- Co3PtNi2, film with its surfaces parallel to the (100) planes, film thickness ~11 Å, plane indexed on the ordered lattice, Cu replacing the outermost Ni atoms: PBEsol+DMFT largest persistent d-electron local moment in the paramagnet 1.552 Bohr magnetons, largest instantaneous d-shell moment m_inst 1.870 Bohr magnetons, quasiparticle mass enhancement 2.917
- SrMg2Rh (R3m): HSE calculated energy gap 0.00 eV
- Heusler Ni2MnIn(110) surface, d_slab = 8.4 Å: AM05 magnetization M 1.08 Bohr magnetons per atom
- TaIr3 (R-3m), Zr_Ta (site 1 of 2), sublattice concentration 1/12: r²SCAN near-Fermi-level density of states (DOS, window half-width ≈ 0.4 eV) 0.392 states/eV per atom
- TaRuGe (P-6m2), neutral V_Ta, 36-atom host supercell, chemical potentials taken from the elemental phases: SevenNet-l3i5 (machine-learned potential) defect formation enthalpy ΔH_f 1.24 eV
- Yb2AgAuIn4 (Amm2): r2SCAN+SOC formation enthalpy -0.54 eV per atom
- K2AcBiSe4 (P2/m), La substituting for Ac, 1 in 4: HSE substitution energy E_sub -0.09 eV
- Cs2TaClBr5 (I4mm), Nb_Ta, sublattice concentration 1/4: HLE17 near-Fermi-level density of states (DOS, window half-width ≈ 0.4 eV) 0.876 states/eV per atom